Task: estimate the DD-r²SCAN + one-dimensional multiphonon theory with HSE06 coupling result for the Ti_i defect in monoclinic HfO2 (space group P2_1/c) (total magnetization (μB): 0 for q = 0, 1 for q = -1) (remark: the spin is unsure; a lower electronic state was found; from an extrapolated curve; such values missed their lab check badly, and real capture can be far faster).
Answer: σn (direct multiphonon, 300 K, q = 0) 2.2e-14 cm²

Task: estimate the HSE06 + one-dimensional multiphonon theory result for the Rh_i defect in GaN (total magnetization (μB): 0 for q = +3, 1 for q = +2) (remark: from an extrapolated curve; other routes probably dominate; depends on where the coupling is taken; such values missed their lab check badly, and real capture can be far faster).
Answer: σn (direct multiphonon, 300 K, q = +3) 1.2e-20 cm², σn (direct multiphonon, 150 K, q = +3) 3e-21 cm², σn (direct multiphonon, 450 K, q = +3) 7e-20 cm², electron capture coefficient Cn at room temperature by direct multiphonon capture, initial charge state +3 3e-13 cm³/s and local Arrhenius activation energy of the electron-capture cross-section σn at about 300 K, trap charge +3 before capture 0.09 eV

Task: estimate the HISS + one-dimensional multiphonon theory with HSE06 coupling result for the Si_i defect in beta-Si3N4 (total magnetization (μB): 0 for q = 0, 1 for q = -1) (remark: the spin is unsure; a lower electronic state was found; one vibration describes it poorly; from an extrapolated curve; near or past the s-wave limit, so it only shows fast capture; depends on where the coupling is taken; such values missed their lab check badly, and real capture can be far faster).
Answer: σn (direct multiphonon, 300 K, q = 0) 1.9e-13 cm²

Q: What does HISS + one-dimensional multiphonon theory with HSE06 coupling give for the Fe_i defect in quartz (SiO2) (space group P3_221) (net magnetization 3 μB (q = +1), 4 μB (q = 0), metastable geometry for q = +1) (remark: the carrier changes its orbital on the way; one vibration describes it poorly; from an extrapolated curve; other routes probably dominate; such values missed their lab check badly, and real capture can be far faster)?
A: The σn (direct multiphonon, 300 K, q = +1) is 2.3e-16 cm².

Q: What does HSE06 + one-dimensional multiphonon theory give for the S_Ge defect in Ge (total magnetization (μB): 1 for q = +1, 0 for q = 0) (remark: it has rearranged away from the named sites; one vibration describes it poorly; such values missed their lab check badly, and real capture can be far faster)?
A: The hole capture cross-section σp at room temperature via direct multiphonon emission, defect charge q = 0 before capture is 5.9e-15 cm², the hole capture cross-section σp at 150 K via direct multiphonon emission, defect charge q = 0 before capture is 4e-15 cm², the hole capture cross-section σp at 450 K via direct multiphonon emission, defect charge q = 0 before capture is 5.8e-15 cm², the nonradiative hole capture coefficient at room temperature, direct multiphonon emission, for a centre initially in charge state 0 is 1.1e-07 cm³/s and the Ea(σp) near 300 K, q = 0 before capture is 0.00 eV.

Task: estimate the DD-r²SCAN + one-dimensional multiphonon theory with HSE06 coupling result for the F_C defect in 4H-SiC (space group P6_3mc) (hexagonal C site, spin moment 1 μB in charge state 0 and 0 μB in charge state -1, metastable in charge state 0) (remark: such values missed their lab check badly, and real capture can be far faster).
Answer: σn (direct multiphonon, 300 K, q = 0) 4e-14 cm²

Q: What does DD-r²SCAN + one-dimensional multiphonon theory with HSE06 coupling give for the (H_i–Ag_Si) defect complex in Si (total magnetization (μB): 1 for q = +1, 2 for q = 0) (remark: the spin is unsure; from an extrapolated curve; such values missed their lab check badly, and real capture can be far faster)?
A: The hole capture cross-section σp at room temperature via direct multiphonon emission, defect charge q = 0 before capture is 1.4e-14 cm².

Task: estimate the DD-r²SCAN + one-dimensional multiphonon theory with HSE06 coupling result for the C_i defect in beta-Ga2O3 (net magnetization 1 μB (q = +1), 0 μB (q = 0), metastable geometry for q = +1) (remark: one charge is never the lowest (negative U); other routes probably dominate; such values missed their lab check badly, and real capture can be far faster).
Answer: σn (direct multiphonon, 300 K, q = +1) 6.1e-17 cm²

Task: estimate the HISS + one-dimensional multiphonon theory with HSE06 coupling result for Ga on Hf's site in HfZrO4 (space group Pc) (net spin 1 μB at charge -2 and 0 μB at charge -3) (remark: one charge is never the lowest (negative U); the same atoms are lower as another defect; such values missed their lab check badly, and real capture can be far faster).
Answer: σn (direct multiphonon, 300 K, q = -2) 4.4e-20 cm²

Q: What does HSE06 + one-dimensional multiphonon theory give for the Re_Ga defect in monoclinic InGaZnO4 (space group P2/m) (no cation disorder, net spin moment per supercell 2 μB in charge state +2 and 3 μB in charge state +1) (remark: from an extrapolated curve; other routes probably dominate; such values missed their lab check badly, and real capture can be far faster)?
A: The σn (direct multiphonon, 300 K, q = +2) is 4.1e-17 cm², the σn (direct multiphonon, 150 K, q = +2) is 1.1e-19 cm², the σn (direct multiphonon, 450 K, q = +2) is 4.1e-16 cm², the electron capture coefficient Cn at room temperature by direct multiphonon capture, initial charge state +2 is 9.6e-10 cm³/s and the local Arrhenius activation energy of the electron-capture cross-section σn at about 300 K, trap charge +2 before capture is 0.18 eV.

Task: estimate the HISS + one-dimensional multiphonon theory with HSE06 coupling result for the Ni_C defect in diamond (C) (total magnetization (μB): 0 for q = +2, 1 for q = +1) (remark: such values missed their lab check badly, and real capture can be far faster).
Answer: hole capture cross-section σp at room temperature via direct multiphonon emission, defect charge q = +1 before capture 5.1e-18 cm²

Task: estimate the DD-r²SCAN + one-dimensional multiphonon theory with HSE06 coupling result for the Va_Si defect in tetragonal HfSiO4 (space group I4_1/amd) (total magnetization (μB): 2 for q = 0, 1 for q = -1) (remark: the same atoms are lower as another defect; from an extrapolated curve; other routes probably dominate; such values missed their lab check badly, and real capture can be far faster).
Answer: hole capture cross-section σp at room temperature via direct multiphonon emission, defect charge q = -1 before capture 9e-20 cm²

Q: What does HSE06 + one-dimensional multiphonon theory give for the Va_P defect in InP (total magnetization (μB): 1 for q = +2, 0 for q = +1) (remark: one charge is never the lowest (negative U); one vibration describes it poorly; other routes probably dominate; such values missed their lab check badly, and real capture can be far faster)?
A: The σn (direct multiphonon, 300 K, q = +2) is 2.6e-18 cm², the σn (direct multiphonon, 150 K, q = +2) is 2e-20 cm², the σn (direct multiphonon, 450 K, q = +2) is 3.7e-17 cm², the electron capture coefficient Cn at room temperature by direct multiphonon capture, initial charge state +2 is 1.1e-10 cm³/s and the local Arrhenius activation energy of the electron-capture cross-section σn at about 300 K, trap charge +2 before capture is 0.18 eV.

Task: estimate the r²SCAN + one-dimensional multiphonon theory with HSE06 coupling result for the Mn_La defect in hexagonal La2O3 (total magnetization (μB): 1 for q = +3, 2 for q = +2) (remark: the spin is unsure; may be a broken-symmetry spin state; one charge would lose its carrier to a band; the host also self-traps holes; from an extrapolated curve; such values missed their lab check badly, and real capture can be far faster).
Answer: hole capture cross-section σp at room temperature via direct multiphonon emission, defect charge q = +2 before capture 1e-21 cm²

Task: estimate the HISS + one-dimensional multiphonon theory with HSE06 coupling result for the Li_Zr defect in monoclinic ZrO2 (space group P2_1/c) (total magnetization (μB): 1 for q = -2, 0 for q = -3) (remark: one charge is never the lowest (negative U); the host also self-traps holes; from an extrapolated curve; near or past the s-wave limit, so it only shows fast capture; such values missed their lab check badly, and real capture can be far faster).
Answer: hole capture cross-section σp at room temperature via direct multiphonon emission, defect charge q = -3 before capture 1.6e-12 cm²

Q: What does HSE06 + one-dimensional multiphonon theory give for the Rh_i defect in alpha-Al2O3 (net magnetization 0 μB (q = +3), 1 μB (q = +2), metastable geometry for q = +3) (remark: from an extrapolated curve; other routes probably dominate; such values missed their lab check badly, and real capture can be far faster)?
A: The σn (direct multiphonon, 300 K, q = +3) is 2.9e-23 cm², the σn (direct multiphonon, 150 K, q = +3) is 2.3e-23 cm², the σn (direct multiphonon, 450 K, q = +3) is 1.2e-22 cm², the electron capture coefficient Cn at room temperature by direct multiphonon capture, initial charge state +3 is 5.5e-16 cm³/s and the local Arrhenius activation energy of the electron-capture cross-section σn at about 300 K, trap charge +3 before capture is 0.06 eV.

Task: estimate the HISS + one-dimensional multiphonon theory with HSE06 coupling result for the (H_i–Va_O) defect complex in ZnO (net magnetization 0 μB (q = +3), 1 μB (q = +2), metastable geometry for q = +3) (remark: one charge is never the lowest (negative U); the pair isn't bound at some charges; one vibration describes it poorly; from an extrapolated curve; near or past the s-wave limit, so it only shows fast capture; such values missed their lab check badly, and real capture can be far faster).
Answer: σn (direct multiphonon, 300 K, q = +3) 5.2e-12 cm²

Q: What does DD-r²SCAN + one-dimensional multiphonon theory with HSE06 coupling give for the Si_i defect in zinc blende SiGe (alloy with ordered site occupancy, spin-only moment 1 μ_B at charge state +1, 0 μ_B at charge state 0) (remark: one charge is never the lowest (negative U); one vibration describes it poorly; the carrier changes its orbital on the way; such values missed their lab check badly, and real capture can be far faster)?
A: The hole capture cross-section σp at room temperature via direct multiphonon emission, defect charge q = 0 before capture is 6.2e-15 cm².